DFT results

At the Boltzmann equation in r²SCAN level, RbBa2GaSe4 (space group Pnma, orthorhombic) (temperature: 300) shows an isotropic average of the lattice thermal conductivity tensor at room temperature (Boltzmann transport, r2SCAN meta-GGA) of 0.43 W/m·K, a smallest eigenvalue of the κL tensor at room temperature (r2SCAN-BTE) of 0.40 W/m·K, a lattice thermal conductivity anisotropy ratio κ_max/κ_min at room temperature (BTE, r2SCAN) of 1.19 and a mean fractional phonon linewidth ⟨Γ/ω⟩ at room temperature from r²SCAN of 4.7 %. At the Boltzmann equation in r²SCAN+rVV10 level, GeSiTe3 (space group R-3, rhombohedral) (temperature: 300) shows an isotropic average of the lattice thermal conductivity tensor at room temperature (Boltzmann transport, r2SCAN meta-GGA) of 0.86 W/m·K, a smallest eigenvalue of the κL tensor at room temperature (r2SCAN-BTE) of 0.46 W/m·K, a lattice thermal conductivity anisotropy ratio κ_max/κ_min at room temperature (BTE, r2SCAN) of 2.29, a mean relative phonon linewidth at room temperature (BTE, r2SCAN) of 2.03 % and a proportion of κL due to wave-like phonon tunnelling at room temperature (Boltzmann equation, r2SCAN) of 7.96 %. At the Boltzmann equation in r²SCAN level, ScTi(BO3)2 (space group P2/c, monoclinic) (temperature: 300, grain: 20) (remark: without scattering by spins) shows an isotropic average of the lattice thermal conductivity tensor at room temperature (Boltzmann transport, r2SCAN meta-GGA) of 12.94 W/m·K, a smallest eigenvalue of the κL tensor at room temperature (r2SCAN-BTE) of 12.28 W/m·K, a lattice thermal conductivity anisotropy ratio κ_max/κ_min at room temperature (BTE, r2SCAN) of 1.13 and a mean phonon thermal conductivity κph at room temperature and 20 nm grain size calculated with the r2SCAN functional of 6.1 W/m·K. At the Boltzmann equation in r²SCAN+rVV10 level, MgAs2P2 (space group P41212, tetragonal) (temperature: 300) shows an isotropic average of the lattice thermal conductivity tensor at room temperature (Boltzmann transport, r2SCAN meta-GGA) of 6.33 W/m·K, a smallest eigenvalue of the κL tensor at room temperature (r2SCAN-BTE) of 6.23 W/m·K, a lattice thermal conductivity anisotropy ratio κ_max/κ_min at room temperature (BTE, r2SCAN) of 1.02, a mean relative phonon linewidth at room temperature (BTE, r2SCAN) of 0.93 % and a proportion of κL due to wave-like phonon tunnelling at room temperature (Boltzmann equation, r2SCAN) of 3.29 %. According to Boltzmann equation in r²SCAN, Ag3Sc2V3O12 (space group Ia-3d, cubic) (temperature: 300) has an isotropic average of the lattice thermal conductivity tensor at room temperature (Boltzmann transport, r2SCAN meta-GGA) of 1.18 W/m·K, a smallest eigenvalue of the κL tensor at room temperature (r2SCAN-BTE) of 1.18 W/m·K, a lattice thermal conductivity anisotropy ratio κ_max/κ_min at room temperature (BTE, r2SCAN) of 1.00, a mean fractional phonon linewidth ⟨Γ/ω⟩ at room temperature from r²SCAN of 6.4 % and a proportion of κL due to wave-like phonon tunnelling at room temperature (Boltzmann equation, r2SCAN) of 66.43 %. At the Boltzmann equation in r²SCAN level, MgZn2O3 (space group R3m, rhombohedral) (temperature: 300) shows an isotropic average of the lattice thermal conductivity tensor at room temperature (Boltzmann transport, r2SCAN meta-GGA) of 33.36 W/m·K, a lowest directional κL at room temperature (r2SCAN) of 24.1 W/m·K, a lattice thermal conductivity anisotropy ratio κ_max/κ_min at room temperature (BTE, r2SCAN) of 1.58, a mean relative phonon linewidth at room temperature (BTE, r2SCAN) of 0.85 % and a proportion of κL due to wave-like phonon tunnelling at room temperature (Boltzmann equation, r2SCAN) of 0.52 %. According to Boltzmann equation in r²SCAN, zircon-type TaBO4 (temperature: 300) has an isotropic average of the lattice thermal conductivity tensor at room temperature (Boltzmann transport, r2SCAN meta-GGA) of 46.06 W/m·K, a lowest directional κL at room temperature (r2SCAN) of 43.1 W/m·K, a lattice thermal conductivity anisotropy ratio κ_max/κ_min at room temperature (BTE, r2SCAN) of 1.20, a mean relative phonon linewidth at room temperature (BTE, r2SCAN) of 0.65 % and a proportion of κL due to wave-like phonon tunnelling at room temperature (Boltzmann equation, r2SCAN) of 0.99 %. At the Boltzmann equation in r²SCAN level, CaRh2O4 (space group Pnma, orthorhombic) (temperature: 300) shows an isotropic average of the lattice thermal conductivity tensor at room temperature (Boltzmann transport, r2SCAN meta-GGA) of 14.52 W/m·K, a smallest eigenvalue of the κL tensor at room temperature (r2SCAN-BTE) of 7.46 W/m·K, a lattice thermal conductivity anisotropy ratio κ_max/κ_min at room temperature (BTE, r2SCAN) of 3.35, a mean relative phonon linewidth at room temperature (BTE, r2SCAN) of 1.42 % and a proportion of κL due to wave-like phonon tunnelling at room temperature (Boltzmann equation, r2SCAN) of 3.57 %. According to Boltzmann equation in r²SCAN, CaPbZr2O6 (space group Pmc21) (temperature: 300) has an isotropic average of the lattice thermal conductivity tensor at room temperature (Boltzmann transport, r2SCAN meta-GGA) of 1.40 W/m·K, a smallest eigenvalue of the κL tensor at room temperature (r2SCAN-BTE) of 1.22 W/m·K, a lattice thermal conductivity anisotropy ratio κ_max/κ_min at room temperature (BTE, r2SCAN) of 1.25, a mean fractional phonon linewidth ⟨Γ/ω⟩ at room temperature from r²SCAN of 6.7 % and a relative coherence contribution to the lattice thermal conductivity at room temperature (r2SCAN) of 47 %. At the Boltzmann equation in r²SCAN+rVV10 level, Ag3TaTe4 (space group P-43m) (temperature: 300) shows an isotropic average of the lattice thermal conductivity tensor at room temperature (Boltzmann transport, r2SCAN meta-GGA) of 2.20 W/m·K, a smallest eigenvalue of the κL tensor at room temperature (r2SCAN-BTE) of 2.20 W/m·K, a lattice thermal conductivity anisotropy ratio κ_max/κ_min at room temperature (BTE, r2SCAN) of 1.00, a mean relative phonon linewidth at room temperature (BTE, r2SCAN) of 2.15 % and a proportion of κL due to wave-like phonon tunnelling at room temperature (Boltzmann equation, r2SCAN) of 2.34 %. According to Boltzmann equation in r²SCAN, AgScTe2 (space group R3m, rhombohedral) (temperature: 300) has an isotropic average of the lattice thermal conductivity tensor at room temperature (Boltzmann transport, r2SCAN meta-GGA) of 1.39 W/m·K, a smallest eigenvalue of the κL tensor at room temperature (r2SCAN-BTE) of 1.00 W/m·K, a lattice thermal conductivity anisotropy ratio κ_max/κ_min at room temperature (BTE, r2SCAN) of 1.59, a mean relative phonon linewidth at room temperature (BTE, r2SCAN) of 6.55 % and a proportion of κL due to wave-like phonon tunnelling at room temperature (Boltzmann equation, r2SCAN) of 7.19 %. At the Boltzmann equation in r²SCAN+rVV10 level, ZnBeS2 (space group I-42d, tetragonal) (temperature: 300) shows an isotropic average of the lattice thermal conductivity tensor at room temperature (Boltzmann transport, r2SCAN meta-GGA) of 22.38 W/m·K, a lattice thermal conductivity along the least conductive direction at room temperature (dispersion-corrected r2SCAN) of 22 W/m·K, a lattice thermal conductivity anisotropy ratio κ_max/κ_min at room temperature (BTE, r2SCAN) of 1.02, a mean relative phonon linewidth at room temperature (BTE, r2SCAN) of 0.60 % and a proportion of κL due to wave-like phonon tunnelling at room temperature (Boltzmann equation, r2SCAN) of 0.56 %. At the Boltzmann equation in r²SCAN level, CdSb2 (space group Pna21, orthorhombic) (temperature: 300) shows an isotropic average of the lattice thermal conductivity tensor at room temperature (Boltzmann transport, r2SCAN meta-GGA) of 3.24 W/m·K, a smallest eigenvalue of the κL tensor at room temperature (r2SCAN-BTE) of 3.00 W/m·K, a lattice thermal conductivity anisotropy ratio κ_max/κ_min at room temperature (BTE, r2SCAN) of 1.18, a mean relative phonon linewidth at room temperature (BTE, r2SCAN) of 1.89 % and a proportion of κL due to wave-like phonon tunnelling at room temperature (Boltzmann equation, r2SCAN) of 1.88 %. At the Boltzmann equation in r²SCAN+rVV10 level, HgSn6 (space group Cmcm, orthorhombic) (temperature: 300) shows an isotropic average of the lattice thermal conductivity tensor at room temperature (Boltzmann transport, r2SCAN meta-GGA) of 1.39 W/m·K, a smallest eigenvalue of the κL tensor at room temperature (r2SCAN-BTE) of 0.82 W/m·K, a lattice thermal conductivity anisotropy ratio κ_max/κ_min at room temperature (BTE, r2SCAN) of 2.46, a mean fractional phonon linewidth ⟨Γ/ω⟩ at room temperature from vdW-corrected r²SCAN of 4.5 % and a proportion of κL due to wave-like phonon tunnelling at room temperature (Boltzmann equation, r2SCAN) of 5.62 %. In the lab, AlN (phase not stated) shows a thermal conductivity of 181 W/(m K) (ceramic, sintered with 8% YF3, yttrium aluminate second phase). At the Boltzmann equation in r²SCAN level, 4H-AlN (temperature: 300, grain: 20) shows an isotropic average of the lattice thermal conductivity tensor at room temperature (Boltzmann transport, r2SCAN meta-GGA) of 240.36 W/m·K, a smallest eigenvalue of the κL tensor at room temperature (r2SCAN-BTE) of 207.30 W/m·K, a lattice thermal conductivity anisotropy ratio κ_max/κ_min at room temperature (BTE, r2SCAN) of 1.24, a mean relative phonon linewidth at room temperature (BTE, r2SCAN) of 0.18 %, a proportion of κL due to wave-like phonon tunnelling at room temperature (Boltzmann equation, r2SCAN) of 0.10 % and a mean phonon thermal conductivity κph at room temperature and 20 nm grain size calculated with the r2SCAN functional of 31.5 W/m·K. According to Boltzmann equation in r²SCAN+rVV10, K3InSb2 (space group Ibam, orthorhombic) (temperature: 300) has an isotropic average of the lattice thermal conductivity tensor at room temperature (Boltzmann transport, r2SCAN meta-GGA) of 0.65 W/m·K, a smallest eigenvalue of the κL tensor at room temperature (r2SCAN-BTE) of 0.51 W/m·K, a lattice thermal conductivity anisotropy ratio κ_max/κ_min at room temperature (BTE, r2SCAN) of 1.42, a mean fractional phonon linewidth ⟨Γ/ω⟩ at room temperature from vdW-corrected r²SCAN of 4.4 % and an off-diagonal share of the phonon thermal conductivity at room temperature (r2SCAN including dispersion interactions) of 19 %. At the Boltzmann equation in r²SCAN level, spinel MgRh2O4 (temperature: 300) shows an isotropic average of the lattice thermal conductivity tensor at room temperature (Boltzmann transport, r2SCAN meta-GGA) of 55.40 W/m·K, a smallest eigenvalue of the κL tensor at room temperature (r2SCAN-BTE) of 55.40 W/m·K, a lattice thermal conductivity anisotropy ratio κ_max/κ_min at room temperature (BTE, r2SCAN) of 1.00, a mean relative phonon linewidth at room temperature (BTE, r2SCAN) of 0.46 % and a proportion of κL due to wave-like phonon tunnelling at room temperature (Boltzmann equation, r2SCAN) of 0.69 %. According to Boltzmann equation in r²SCAN, HgP2 (space group Pna21) (temperature: 300) has an isotropic average of the lattice thermal conductivity tensor at room temperature (Boltzmann transport, r2SCAN meta-GGA) of 1.94 W/m·K, a smallest eigenvalue of the κL tensor at room temperature (r2SCAN-BTE) of 1.31 W/m·K, a lattice thermal conductivity anisotropy ratio κ_max/κ_min at room temperature (BTE, r2SCAN) of 1.92, a mean relative phonon linewidth at room temperature (BTE, r2SCAN) of 2.20 % and a proportion of κL due to wave-like phonon tunnelling at room temperature (Boltzmann equation, r2SCAN) of 3.00 %. According to Boltzmann equation in r²SCAN, NiGa12O19 (space group R-3, rhombohedral) (temperature: 300) (remark: without scattering by spins) has an isotropic average of the lattice thermal conductivity tensor at room temperature (Boltzmann transport, r2SCAN meta-GGA) of 7.60 W/m·K, a lowest directional κL at room temperature (r2SCAN) of 7.30 W/m·K and a lattice thermal conductivity anisotropy ratio κ_max/κ_min at room temperature (BTE, r2SCAN) of 1.11. At the Boltzmann equation in r²SCAN+rVV10 level, Be3PdTe4 (space group P-4m2, tetragonal) (temperature: 300) shows an isotropic average of the lattice thermal conductivity tensor at room temperature (Boltzmann transport, r2SCAN meta-GGA) of 19.75 W/m·K, a lattice thermal conductivity along the least conductive direction at room temperature (dispersion-corrected r2SCAN) of 5.86 W/m·K, a lattice thermal conductivity anisotropy κ_max/κ_min at room temperature (dispersion-corrected r2SCAN) of 4.6 and a proportion of κL due to wave-like phonon tunnelling at room temperature (Boltzmann equation, r2SCAN) of 0.49 %. According to Boltzmann equation in r²SCAN, MgNb2Co3Sb3 (space group Imm2) (temperature: 300) has an isotropic average of the lattice thermal conductivity tensor at room temperature (Boltzmann transport, r2SCAN meta-GGA) of 13.27 W/m·K, a smallest eigenvalue of the κL tensor at room temperature (r2SCAN-BTE) of 11.43 W/m·K, a lattice thermal conductivity anisotropy ratio κ_max/κ_min at room temperature (BTE, r2SCAN) of 1.29, a mean relative phonon linewidth at room temperature (BTE, r2SCAN) of 0.53 % and a proportion of κL due to wave-like phonon tunnelling at room temperature (Boltzmann equation, r2SCAN) of 1.32 %. According to Boltzmann equation in r²SCAN+rVV10, BiInSe (space group Pnma) (temperature: 300) has an isotropic average of the lattice thermal conductivity tensor at room temperature (Boltzmann transport, r2SCAN meta-GGA) of 3.13 W/m·K, a smallest eigenvalue of the κL tensor at room temperature (r2SCAN-BTE) of 1.56 W/m·K, a lattice thermal conductivity anisotropy ratio κ_max/κ_min at room temperature (BTE, r2SCAN) of 3.44, a mean relative phonon linewidth at room temperature (BTE, r2SCAN) of 0.98 % and a proportion of κL due to wave-like phonon tunnelling at room temperature (Boltzmann equation, r2SCAN) of 1.39 %. According to Boltzmann equation in r²SCAN+rVV10, P2S3 (space group Pnn2, orthorhombic) (temperature: 300) has an isotropic average of the lattice thermal conductivity tensor at room temperature (Boltzmann transport, r2SCAN meta-GGA) of 3.81 W/m·K, a smallest eigenvalue of the κL tensor at room temperature (r2SCAN-BTE) of 0.59 W/m·K, a lattice thermal conductivity anisotropy κ_max/κ_min at room temperature (dispersion-corrected r2SCAN) of 12.5, a mean fractional phonon linewidth ⟨Γ/ω⟩ at room temperature from vdW-corrected r²SCAN of 1.2 % and a proportion of κL due to wave-like phonon tunnelling at room temperature (Boltzmann equation, r2SCAN) of 6.00 %. At the Boltzmann equation in r²SCAN+rVV10 level, kesterite Ag2CdSnS4 (temperature: 300) shows an isotropic average of the lattice thermal conductivity tensor at room temperature (Boltzmann transport, r2SCAN meta-GGA) of 0.48 W/m·K, a smallest eigenvalue of the κL tensor at room temperature (r2SCAN-BTE) of 0.45 W/m·K, a lattice thermal conductivity anisotropy ratio κ_max/κ_min at room temperature (BTE, r2SCAN) of 1.13, a mean fractional phonon linewidth ⟨Γ/ω⟩ at room temperature from vdW-corrected r²SCAN of 5.5 % and a proportion of κL due to wave-like phonon tunnelling at room temperature (Boltzmann equation, r2SCAN) of 26.51 %.